CrS₂ (chromium disulfide) (I4̄2d, tetragonal), (110)-oriented surface, 9.0 Å thin film by vdW-DF-cx => work function 5.6 eV
SrLi₄N₂ (110) (I4₁/amd, tetragonal), 6.7 Å thin film by WC => work function 2.6 eV
YbSi, (001) slab, roughly 8 Å in thickness, outermost Si sites occupied by As by PBEsol (remark: doubtful) => work function 2.8 eV
Ag (R-3m), (11-20) surface, 7.1 Å film by PBEsol => work function 4.3 eV [observed: Ag (Fm-3m): work function 4.52 eV]